Computed values

Q: What does PBE0-D3(BJ)//ωB97X-D3(BJ) give for the reactant complex of the gas-phase reaction SiCl(CH3)3 + Si(O)(OSiH3)3 → SiCl(CH2)(CH3)2 + Si(OH)(OSiH3)3 (doublet; second reactant: a molecular model of a non-bridging oxygen, which is an Si-O radical; surface modeled: silica) (remark: not checked against measurements)?
A: The enthalpy relative to the separated reactants at 298 K is -28.1 kJ mol⁻¹.

Q: What does PW6B95-D3(BJ)//ωB97X-D3(BJ) give for the reactant complex of the gas-phase reaction Hf(N(CH3)2)3Cp + SiH3OH → Hf(N(CH3)2)2(OSiH3)Cp + HN(CH3)2 (singlet; second reactant: a molecular model of a lone silanol, in its smallest model; surface modeled: silica) (remark: not checked against measurements)?
A: The enthalpy relative to the separated reactants at 298 K is -59.2 kJ mol⁻¹.

Task: estimate the ωB97M-V//ωB97X-D3(BJ) result for an intermediate of the gas-phase ligand exchange TiBr4 + Al(CH3)3 → Ti(CH3)Br3 + Al(CH3)2Br (singlet, with both the old and the new bonds) (remark: not checked against measurements).
Answer: enthalpy relative to the separated reactants at 298 K -24.9 kJ mol⁻¹

Q: What does PBE0-D3(BJ)//ωB97X-D3(BJ) give for the reactant complex of the gas-phase oxidative addition Ru(dmbd)(CO)2 + Si2H6 → Ru(SiH3)2(dmbd)(CO)2 (singlet; dmbd: 2,3-dimethylbutadiene) (remark: not checked against measurements)?
A: The enthalpy relative to the separated reactants at 298 K is -117.0 kJ mol⁻¹.

Task: estimate the PW6B95-D3(BJ)//ωB97X-D3(BJ) result for the product complex in the TaBr<sub>4</sub> + SiH<sub>3</sub>Br abstraction channel of the gas-phase TaBr<sub>5</sub> + SiH<sub>3</sub> reaction (doublet) (remark: not checked against measurements; strong spin-orbit coupling is left out).
Answer: enthalpy relative to the separated reactants at 298 K -131.0 kJ mol⁻¹

Task: estimate the PBE0-D3(BJ)//ωB97X-D3(BJ) result for the reactant complex of the gas-phase abstraction Ta((CH3)3CN)(N(CH3)2)3 + H → Ta(CH3C(CH2)(CH3)N)(N(CH3)2)3 + H2 (doublet) (remark: not checked against measurements).
Answer: enthalpy relative to the separated reactants at 298 K -30.3 kJ mol⁻¹

Q: What does PW6B95-D3(BJ)//ωB97X-D3(BJ) give for the pre-reaction complex of the gas-phase oxidative addition Pt(CH<sub>3</sub>)<sub>2</sub> + CH<sub>3</sub>CH<sub>2</sub>I → Pt(C<sub>2</sub>H<sub>5</sub>)(CH<sub>3</sub>)<sub>2</sub>I (singlet) (remark: not checked against measurements)?
A: The enthalpy relative to the separated reactants at 298 K is -65.9 kJ mol⁻¹.

Task: estimate the r2SCAN-D4//ωB97X-D3(BJ) result for the reactant complex of the gas-phase abstraction Ru(chd)(CO)3 + Cl → Ru(cyclo[CH2CHCHCHCHCH])(CO)3 + HCl (doublet; chd: 1,3-cyclohexadiene) (remark: not checked against measurements).
Answer: enthalpy relative to the separated reactants at 298 K -153.3 kJ mol⁻¹

Q: What does ωB97M-V//ωB97X-D3(BJ) give for the reactant adduct in the vapor-phase ligand-exchange step ScCl<sub>3</sub> + SiH<sub>2</sub>Cl<sub>2</sub> → ScHCl<sub>2</sub> + SiHCl<sub>3</sub> (singlet) (remark: not checked against measurements)?
A: The enthalpy relative to the separated reactants at 298 K is -66.2 kJ mol⁻¹.

Task: estimate the r2SCAN-D4//ωB97X-D3(BJ) result for an intermediate of the gas-phase ligand exchange Co(CH2CHCH2)(CO)3 + Al(CH3)2Cl → CoCl(CO)3 + Al(CH2CHCH2)(CH3)2 (singlet, with both the old and the new bonds) (remark: not checked against measurements).
Answer: enthalpy relative to the separated reactants at 298 K 11.0 kJ mol⁻¹

Task: estimate the PBE0-D3(BJ)//ωB97X-D3(BJ) result for an intermediate of the gas-phase ligand exchange Cu(iPr-amd) + Al(CH3)2Cl → CuCl + Al(iPr-amd)(CH3)2 (singlet, with both the old and the new bonds; iPr-amd: N,N'-diisopropylacetamidinate) (remark: not checked against measurements).
Answer: enthalpy relative to the separated reactants at 298 K -245.8 kJ mol⁻¹

Q: What does ωB97M-V//ωB97X-D3(BJ) give for the product complex of the gas-phase ligand exchange ScCp3 + Al(CH3)3 → Sc(CH3)Cp2 + Al(CH3)2Cp (singlet) (remark: not checked against measurements)?
A: The enthalpy relative to the separated reactants at 298 K is -65.5 kJ mol⁻¹.

Task: estimate the PW6B95-D3(BJ)//ωB97X-D3(BJ) result for the reactant complex of the gas-phase oxygen transfer Ru(tmm)(CO)2 + N2O → RuO(tmm)(CO)2 + N2 (singlet; tmm: trimethylenemethane) (remark: not checked against measurements).
Answer: enthalpy relative to the separated reactants at 298 K -68.0 kJ mol⁻¹

Q: What does r2SCAN-D4//ωB97X-D3(BJ) give for the reactant adduct in the vapor-phase ligand-exchange step CuCl + BH<sub>3</sub> → CuH + BH<sub>2</sub>Cl (singlet) (remark: not checked against measurements)?
A: The enthalpy relative to the separated reactants at 298 K is -145.3 kJ mol⁻¹.

Q: What does r2SCAN-D4//ωB97X-D3(BJ) give for the product-side complex in the gas-phase protolytic ligand exchange Ir(CH<sub>2</sub>CHCH<sub>2</sub>)(CO)<sub>3</sub> + CH<sub>3</sub>OH → Ir(CH<sub>3</sub>O)(CO)<sub>3</sub> + CH<sub>3</sub>CHCH<sub>2</sub> (singlet) (remark: not checked against measurements)?
A: The enthalpy relative to the separated reactants at 298 K is -22.8 kJ mol⁻¹.

Q: What does r2SCAN-D4//ωB97X-D3(BJ) give for an intermediate of the gas-phase oxygen transfer CoCp(CO) + N2O → CoOCp(CO) + N2 (triplet, with both the old and the new bonds) (remark: not checked against measurements)?
A: The enthalpy relative to the separated reactants at 298 K is 17.5 kJ mol⁻¹.

Q: What does PW6B95-D3(BJ)//ωB97X-D3(BJ) give for the entrance-channel complex of the gas-phase IrF6 + AlCl3 → IrClF5 + AlCl2F exchange reaction (quartet) (remark: not checked against measurements; strong spin-orbit coupling is left out)?
A: The enthalpy relative to the separated reactants at 298 K is -123.7 kJ mol⁻¹.

Q: What does PBE0-D3(BJ)//ωB97X-D3(BJ) give for the product complex of the gas-phase protolysis RuCp2 + HCl → RuCpCl + CpH (singlet) (remark: not checked against measurements)?
A: The enthalpy relative to the separated reactants at 298 K is 45.9 kJ mol⁻¹.

Task: estimate the PBE0-D3(BJ)//ωB97X-D3(BJ) result for the prereactive complex for Mo(CO)5(g) + Si(NH2)4(g) → MoH(NHSi(NH2)3)(CO)5(g) (singlet; second reactant: a molecular model of an amino group; surface modeled: silicon nitride) (remark: not checked against measurements).
Answer: enthalpy relative to the separated reactants at 298 K -129.8 kJ mol⁻¹

Q: What does PW6B95-D3(BJ)//ωB97X-D3(BJ) give for an intermediate of the gas-phase oxidative addition CoCp(CO) + Si2H6 → Co(SiH3)2Cp(CO) (triplet, with both the old and the new bonds) (remark: not checked against measurements)?
A: The enthalpy relative to the separated reactants at 298 K is -37.6 kJ mol⁻¹.

Q: What does r2SCAN-D4//ωB97X-D3(BJ) give for the reactant complex of the gas-phase oxidative addition NbCp(CO)3 + NH3 → NbH(NH2)Cp(CO)3 (singlet) (remark: not checked against measurements)?
A: The enthalpy relative to the separated reactants at 298 K is -123.2 kJ mol⁻¹.

Task: estimate the r2SCAN-D4//ωB97X-D3(BJ) result for an intermediate of the gas-phase ligand exchange WH2Cp2 + AlCl3 → WH2CpCl + AlCpCl2 (singlet, with both the old and the new bonds) (remark: not checked against measurements).
Answer: enthalpy relative to the separated reactants at 298 K 16.6 kJ mol⁻¹

Q: What does PBE0-D3(BJ)//ωB97X-D3(BJ) give for the reactant complex of the gas-phase reaction HfCpCl3 + B(OH)(OSiH3)2 → Hf(OB(OSiH3)2)CpCl2 + HCl (singlet; second reactant: a molecular model of boron's hydroxyl; surface modeled: silica) (remark: not checked against measurements)?
A: The enthalpy relative to the separated reactants at 298 K is -32.5 kJ mol⁻¹.

Q: What does ωB97M-V//ωB97X-D3(BJ) give for the reactant complex of the gas-phase reaction Si(CH3)3(NHSi(CH3)3) + Si(NH2)4 → Si(CH3)3(NH2) + Si(CH3)3(NHSi(NH2)3) (singlet; second reactant: a molecular model of an amino group; surface modeled: silicon nitride) (remark: not checked against measurements)?
A: The enthalpy relative to the separated reactants at 298 K is -26.8 kJ mol⁻¹.